Simulation summary

ordered SrPd2In1.5Ga0.5 [P-4m2]; r2SCAN meta-GGA; avg. Bader charge (Sr): 1.43 e; avg. Bader charge (Pd): -0.94 e; avg. Bader charge (In): 0.25 e; avg. Bader charge (Ga): 0.12 e
Sc2Co3Ge [P63/mmc]; r2SCAN meta-GGA; magnetization: 0.48 T; spin polarization at the Fermi level: 2 %
Pb3EuCl8 [R-3m]; r2SCAN+rVV10; formation energy: -1.71 eV atom⁻¹
LaTiSi3 [P63/mmc]; r2SCAN meta-GGA; optical absorption per unit volume of a small spherical particle in water between 400 and 700 nm: 11 μm²/μm³; optical absorption per unit volume of a small spherical particle in water between 700 and 1350 nm: 5.0 μm²/μm³
Sc3CoRu2Ga3 [P-62m]; r2SCAN meta-GGA; EFG tensor eigenvalue V_zz for Ga: 3.31 ×10²¹ V/m²; η of the EFG at Ga: 0.45; magnitude of the Ga quadrupole coupling constant: 13.7 MHz; frequency of the uppermost Ga NQR line: 7.07 MHz
CaNi6In6 [Immm]; r2SCAN meta-GGA; elastic stiffness constant C11: 185 GPa; elastic stiffness constant C12: 68.4 GPa; elastic stiffness constant C13: 76.6 GPa; elastic stiffness constant C22: 230 GPa; elastic stiffness constant C23: 62.6 GPa; elastic stiffness constant C33: 193 GPa
Na2LiGdI6 [C2]; r2SCAN+rVV10; avg. Bader vol. (Na): 9.9 Å3; avg. Bader vol. (Li): 4.3 Å3; avg. Bader vol. (Gd): 18.2 Å3; avg. Bader vol. (I): 52.8 Å3
Ca2BiFeO6 [C2/m]; r2SCAN+U; elastic stiffness constant C11: 249 GPa; elastic stiffness constant C12: 80.4 GPa; elastic stiffness constant C13: 122 GPa; elastic stiffness constant C22: 254 GPa; elastic stiffness constant C23: 105 GPa; elastic stiffness constant C33: 256 GPa
LaSnGe [Cmcm]; r2SCAN meta-GGA; D(E_F) with spin-orbit interaction: 0.46 per eV per atom
Zr3Co8Ni [R3m]; r2SCAN meta-GGA; avg. Bader vol. (Zr): 13.3 Å3; avg. Bader vol. (Co): 13.2 Å3; avg. Bader vol. (Ni): 14.0 Å3
CeAg2Sc2S6 [C2/m]; r2SCAN meta-GGA; n-type DOS effective mass: 20 m_e; effective density of states in the conduction band at 300 K: 2.2e+21 cm^-3; energy separation between the two lowest conduction bands: 0.14 eV; effective mass of holes: 0.91 m_e; effective hole mass for density of states calculations: 1.7 m_e; VB effective density of states at 300 K: 5.8e+19 cm^-3
Ca3Co2Ga9 [Immm]; r2SCAN meta-GGA; Co 3d orbital occupancy per atom: 7.9; normalized first moment of the occupied Co 3d projected density of states about E_F: -1.98 eV; Ga 4s orbital occupancy per atom: 1.1; normalized first moment of the occupied Ga 4s projected density of states about E_F: -6.76 eV; Ga 4p orbital occupancy per atom: 2.4; normalized first moment of the occupied Ga 4p projected density of states about E_F: -3.23 eV
CuNiPdSe4 [Imma]; r2SCAN meta-GGA; plasma energy: 2.48 eV; Fermi velocity v_F (rms): 3.30 ×10⁵ m/s; ρ·λ: 28.6 ×10⁻¹⁶ Ω m²; lowest Drude plasma frequency: 2.40 eV; max. plasma freq.: 2.61 eV; ρλ product along the best axis: 26.2 ×10⁻¹⁶ Ω m²
LaAu2As2 [Cmcm]; r2SCAN meta-GGA; Re(ε) at 633 nm: 2.3; imaginary part of the dielectric constant at a wavelength of 633 nm: 20
RbMgMnCl5 [C2/c]; r2SCAN+U+rVV10 shifted to the HSE06 gap; refractive index n (λ → ∞): 1.66; optical permittivity ε_opt: 2.77; refractive index at 589 nm: 1.69; zero-frequency electronic birefringence Δn(0): 0.023; birefringence value (Δn) at λ = 589 nm: 0.025; Abbe number V_d: 45
Nb2P4O15 [P-1]; r2SCAN meta-GGA; avg. Bader vol. (Nb): 9.5 Å3; avg. Bader vol. (P): 2.8 Å3; avg. Bader vol. (O): 16.9 Å3